First-principles data

| Crystal | Symmetry | Theory | Result |
|---|---|---|---|
| La2Ag4ZnGa3 | P-4m2 | r2SCAN meta-GGA | number of 3d electrons per zinc atom in filled states 10; occupied Zn 3d band center relative to the Fermi level -7.40 eV; number of 4s electrons per gallium atom in filled states 1.3; occupied Ga 4s band center relative to the Fermi level -6.37 eV; number of 4p electrons per gallium atom in filled states 2.6; occupied Ga 4p band center relative to the Fermi level -2.21 eV |
| La2MgMnO6 | R-3 | r2SCAN+U | number of 2p electrons per oxygen atom in filled states 5.0; normalized first moment of the occupied O 2p projected density of states about the VBM -1.96 eV |
| monoclinic GeH3SBr3 | Pc, No. 7 | r2SCAN+rVV10 | number of 4p electrons per bromine atom in filled states 5.4; normalized first moment of the occupied Br 4p projected density of states about the VBM -3.02 eV |
| α-MnAs | P6_3/mmc, No. 194 | r2SCAN meta-GGA | number of 3d electrons per manganese atom in filled states 5.5; occupied Mn 3d band center relative to the Fermi level -3.46 eV; number of 4s electrons per arsenic atom in filled states 1.8; occupied As 4s band center relative to the Fermi level -11.51 eV; number of 4p electrons per arsenic atom in filled states 4.0; occupied As 4p band center relative to the Fermi level -3.66 eV |
| monoclinic FeNa3Se3 | P2_1/c, No. 14 | r2SCAN meta-GGA | number of 3d electrons per iron atom in filled states 6.3; normalized first moment of the occupied Fe 3d projected density of states about the VBM -3.65 eV; number of 4p electrons per selenium atom in filled states 5.1; normalized first moment of the occupied Se 4p projected density of states about the VBM -1.71 eV |
| Bi2MoO6 | Pbca | r2SCAN meta-GGA | number of 2p electrons per oxygen atom in filled states 4.9; normalized first moment of the occupied O 2p projected density of states about the VBM -2.47 eV |
| stronalsite (Al4SrNa2Si4O16) | - | r2SCAN meta-GGA | number of 3p electrons per aluminum atom in filled states 0.7; normalized first moment of the occupied Al 3p projected density of states about the VBM -3.32 eV; number of 3p electrons per silicon atom in filled states 0.9; normalized first moment of the occupied Si 3p projected density of states about the VBM -3.79 eV; number of 2p electrons per oxygen atom in filled states 5.2; normalized first moment of the occupied O 2p projected density of states about the VBM -2.18 eV |
| hexagonal BiK2Rb | P-6m2, No. 187 | r2SCAN+rVV10 | number of 6p electrons per bismuth atom in filled states 4.7; normalized first moment of the occupied Bi 6p projected density of states about the VBM -0.37 eV |